## bare Mo(110), reaction Mo(CO)6 → Mo(CO)5* + CO* at a full inhibitor layer of CF3COOH (bound by CF3COOH → C2OF3* + O* + ½ H2; 3.9 per nm²), 1.54 nm² cell
rev-vdW-DF2//r²SCAN+rVV10 results
remark: not checked against measurements
ΔEr for forming the adsorbed products from the non-interacting reactants: 0.24 eV

## amorphous SiO2 with 4.1 OH/nm², reaction O-H* + Ru(EtCp)2 → O-Ru(EtCp)* + EtCpH (Ru(EtCp)2 = bis(ethylcyclopentadienyl)ruthenium) at a full inhibitor layer of benzotriazole (bound by benzotriazole + OH* → C6H4N3* + H2O; 2.1 per nm²), 1.45 nm² periodic slab model
HSE06-D3(BJ)//r²SCAN+rVV10 results
remark: not checked against measurements; one patch of a glass that a learned potential made; the separated products may be too high; the slab has a lower form
reaction energy including product desorption, relative to the separated reactants: 1.95 eV

## clean Si(001) 2×1, reaction AsH3(g) → AsH2* + H* (dissociative adsorption; AsH2 goes to the Si atom and H to the Sb atom) at the two atoms of one dimer (bare Si and bare Sb), 2.36 nm² simulation cell
rev-vdW-DF2//r²SCAN+rVV10 results
remark: not checked against measurements
reaction energy from separated reactants to product: -0.67 eV
product energy referenced to the separated reactants, at the energetically preferred site found: -0.86 eV

## *CH2CH → *CH2C + *H over Ru(10-11)
RPBE//rev-vdW-DF2 results
remark: not checked against measurements
ΔE_rxn (species adsorbed separately): -0.53 eV